Simulation summary

Task: estimate the r²SCAN result for As1 Co3 Ga2 Ta2 W1 in No. 21.
Answer: formation energy from the elements -0.29 eV per atom

Q: What does r²SCAN give for Bi3 C20 Co1 In8 Pb8 Ti8 Zr28 in No. 8?
A: The formation energy from the elements is -0.73 eV per atom.